{"formula": "GaInP2 (11-20)", "sg": "R-3m, #166", "case": "4.0 Å film", "xc": "HSE06", "mean distance to the closest neighbouring atom [Å]": 2.296, "geometric slab thickness excluding atomic radii [Å]": 2.892, "shortest nearest-neighbor distance [Å]": 2.195}
{"formula": "Sn4SSe7", "sg": "Cm, #8", "case": "freestanding sheet, 1 layer", "xc": "LDA", "hole effective mass mh* harmonically averaged over directions [m0]": 0.334}
{"formula": "Cu3Sr2BaAs3", "sg": "R32, #155", "xc": "r2SCAN", "cell volume per atom [Å³/atom]": 23.4}
{"formula": "kesterite-type copper zinc germanium sulfide", "case": "In(Cu) defect (site 1 of 2), 1 in 8", "xc": "mBEEF", "R(589 nm) [%]": 23.55, "real refractive index (589 nm)": 2.714, "extinction coefficient k at 589 nm": 0.637, "real refractive index (193 nm)": 2.613, "extinction coefficient k at 193 nm": 1.526}
{"formula": "Na2CdTiO4", "sg": "I-4", "case": "(100) surface, 5.1 Å film", "xc": "LDA", "valence band maximum below the vacuum level [eV]": 5.29}
{"formula": "MnIrBa2O6", "sg": "Fm-3m, #225", "case": "neutral V(Mn) defect, 40-atom cell", "xc": "PBEsol", "remark": "doubtful: the cells may be in different spin or electronic states, so their differences needn't come from the stated change", "electronic DOS in a window of about ±0.4 eV centered on the Fermi energy [states/eV per atom]": 0.544, "spin polarization P close to the Fermi level [%]": 18.63, "total magnetic moment per cell [Bohr magnetons]": 4.174}
{"formula": "Al3Cu2Ag3", "sg": "P3m1, #156", "xc": "PBEsol", "electronic DOS in a window of about ±0.2 eV centered on the Fermi energy [states/eV per atom]": 0.317}
{"formula": "In4P3Sb", "sg": "R3m, #160", "case": "neutral V(Sb) defect, 32-atom cell, from the pure elements", "xc": "HSE06", "remark": "doubtful: it includes the strain energy of another functional's geometry", "energy of formation [eV]": 1.73}
{"formula": "In3Mg4 (0001)", "sg": "P63/m, #176", "case": "13.2 Å film", "xc": "HISS", "calculated band gap [eV]": 0.00}
{"formula": "MoNbS2Se2", "sg": "Pm, #6", "xc": "HSE06", "electronic DOS in a window of about ±0.4 eV centered on the Fermi energy [states/eV per atom]": 0.261}
{"formula": "CsCaCO3F", "sg": "P-62m", "case": "B substituting for C (site 2 of 2), 1 in 6", "xc": "r2SCAN", "total magnetic moment per cell [Bohr magnetons]": 0.928, "maximum local spin moment [Bohr magnetons]": 0.205}
{"formula": "ZnHg3S4 (0 1 0)", "sg": "Cm, #8", "case": "4.0 Å film", "xc": "HISS+SOC", "calculated lowest direct band-gap energy E_dir [eV]": 2.761}